First-principles data

[LDA] Mo1 N1 Ta1(100) surface (P4/nmm), t_film = 7.7 Å: work function = 3.85 eV
[PBEsol+D3] SnS2 (tin disulfide), Br-for-S substitution (Br_S) in a sheet, 1/24 substitution: work function = 5.36 eV
[PBE] Cd1 Hf1, slab cut parallel to the (110) plane, thickness ≈ 9 Å, indexed as {100} in the underlying cubic cell, Li substituted for the outermost Cd: work function = 3.42 eV
[PBE] MnP-type platinum monogermanide(100) surface, t_film = 5.7 Å: work function = 4.84 eV
[r²SCAN] Br2 Ga1 Ni1 S2 (Pmm2), 2D slab, number of layers: 2: work function = 5.89 eV
[PBE] Al2 Ti1, slab cut parallel to the (010) plane, around 12 angstroms thick, outermost aluminum swapped out for iridium: work function = 4.10 eV
[r²SCAN] Cu1 P1 Si1 Zr1(100) surface (P4/nmm), t_film = 7.1 Å: work function = 4.72 eV
[r²SCAN] Ir5 Ru1(100) surface (C2/m), t_film = 8.8 Å: work function = 5.45 eV
[PW91] Ni2 Sc2 Sn1(100) surface (P4/mbm), t_film = 7.1 Å: work function = 2.84 eV
[r²SCAN] Au1 Pt1 Sn8(100) surface (C222), t_film = 9.7 Å (remark: doubtful: the cells may differ in a second way, such as a distortion that only some of them made, so their differences needn't come from the stated change): work function = 4.42 eV
[PBE] NbO, (110) film, about 8 Å thick, with W for the outermost Nb: work function = 4.42 eV
[PBE] CoAl (cobalt aluminide) (R-3m), (10-10)-oriented surface, t_film = 4.7 Å: work function = 4.30 eV